DFT results

Calculations on Al substituting for Ru at the Σ5 (210)[001] symmetric tilt grain boundary in CsCl-type RuAl (substituting on the most open Ru site, one antisite atom per 1.19 nm²) with r2SCAN (remark: not checked against measurements) yield a segregation energy from a substitutional site in bulk RuAl (negative if bound) of -1.61 eV.